First-principles data

amorphous Al2O3, reaction Al-O + H2O → Al-OH + H-O of one molecule with one Al-O bond, at one 1.95 Å bond picked as typical, with the attacked Al bonded to 5 O, and the leaving O to 3 Al at angles of 98° and 121° to the bond, at the transition state
functional: r2SCAN+rVV10
remark: a learned potential made the glass; other bonds change too
Bader effective charge of the Al being attacked: 2.51 e
QTAIM charge of the leaving O atom: -1.64 e
atoms-in-molecules (AIM) net charge of the molecule's oxygen: -1.45 e
net atomic charge of the transferred H from Bader analysis: 0.64 e